{"compound": "cinnabar-type CdTe", "method": "r2SCAN", "lattice constant a [Å]": 4.561, "lattice constant c [Å]": 10.48}
{"compound": "N3Zr4", "space_group": "P-1", "system": "Hf_Zr center (5-fold site), 1 of 16 replaced", "method": "r2SCAN", "lattice constant a [Å]": 3.256, "lattice constant b [Å]": 5.611, "lattice constant c [Å]": 5.627, "mean distance from the doped site to its 5 nearest neighbours [Å]": 2.249, "change in volume per atom [%]": -0.301}
{"compound": "rock-salt SnSe", "space_group": "Fm-3m", "system": "Fe substituting for Sn, 1 in 16", "method": "r2SCAN", "remark": "doubtful: the cells may differ in a second way, such as a distortion that only some of them made, so their differences needn't come from the stated change", "lattice constant a [Å]": 6.036, "mean distance from the doped site to its 6 nearest neighbours [Å]": 2.917, "change in volume per atom [%]": 0.605}
{"compound": "Co4Ir", "space_group": "I4/m", "method": "r2SCAN", "lattice constant a [Å]": 5.716, "lattice constant c [Å]": 3.615, "density [g/cm³]": 12.03, "mean distance to the nearest neighbour [Å]": 2.513, "shortest distance between two atoms [Å]": 2.504}
{"compound": "N5Ti2VZr2", "space_group": "R-3m", "system": "Hf_Zr center, 1 of 8 replaced", "method": "r2SCAN", "lattice constant a [Å]": 3.083, "lattice constant c [Å]": 37.65, "mean distance from the doped site to its 6 nearest neighbours [Å]": 2.221}
{"compound": "MgZrRhZn", "space_group": "F-43m", "method": "r2SCAN", "lattice constant a [Å]": 6.457}
{"compound": "Co3NRh", "space_group": "Pm-3m", "method": "r2SCAN", "lattice constant a [Å]": 3.762}
{"compound": "PdAl3", "space_group": "Pnma", "system": "Sn substituting for Al (9-fold site), 1 in 24", "method": "r2SCAN", "lattice constant a [Å]": 6.654, "lattice constant b [Å]": 7.852, "lattice constant c [Å]": 5.038, "mean distance from the doped site to its 9 nearest neighbours [Å]": 2.867, "change in volume per atom [%]": 1.481}
{"compound": "rock-salt ClNa", "space_group": "Fm-3m", "method": "r2SCAN", "lattice constant a [Å]": 5.586, "lab value": "a = 5.64 Å"}
{"compound": "AgGa4Y2Zn3", "space_group": "P-4m2", "method": "r2SCAN", "lattice constant a [Å]": 4.125, "lattice constant c [Å]": 10.77}
{"compound": "Fe2O6ScSn", "space_group": "R3", "system": "Sb_Sn center, 1 of 4 replaced", "method": "r2SCAN", "lattice constant a [Å]": 5.274, "lattice constant c [Å]": 13.97, "mean distance from the doped site to its 6 nearest neighbours [Å]": 2.224, "change in volume per atom [%]": 0.648}
{"compound": "Mg2O4Ti", "space_group": "P4_122", "system": "As_Mg center (6-fold site), 1 of 8 replaced", "method": "HSE06", "lattice constant a [Å]": 6.008, "lattice constant c [Å]": 8.526, "mean distance from the doped site to its 6 nearest neighbours [Å]": 2.162, "change in volume per atom [%]": 2.960}
{"compound": "Ga5MnSc6", "space_group": "Immm", "system": "Lu_Sc center (next to 6 Ga, 2 Mn and 6 Sc), 1 of 12 replaced", "method": "r2SCAN", "lattice constant a [Å]": 4.694, "lattice constant b [Å]": 6.615, "lattice constant c [Å]": 14.04, "mean distance from the doped site to its 14 nearest neighbours [Å]": 3.070, "change in volume per atom [%]": 1.017}
{"compound": "AgPdSr2", "space_group": "P2_1/m", "method": "r2SCAN", "lattice constant a [Å]": 6.253, "lattice constant b [Å]": 4.626, "lattice constant c [Å]": 8.639}
{"compound": "AsBiSr2Zn", "space_group": "Cmc2_1", "method": "PBEsol", "lattice constant a [Å]": 4.446, "lattice constant b [Å]": 18.50, "lattice constant c [Å]": 7.305, "density [g/cm³]": 5.799, "mean distance to the nearest neighbour [Å]": 2.779, "mean distance from Bi to its 2 nearest neighbours [Å]": 2.697}
{"compound": "UCdO4", "space_group": "R-3m", "system": "Ga substituting for Cd, 1 in 4", "method": "PBEsol", "lattice constant a [Å]": 3.769, "lattice constant c [Å]": 17.98, "mean distance from the doped site to its 8 nearest neighbours [Å]": 2.267, "change in volume per atom [%]": -1.005}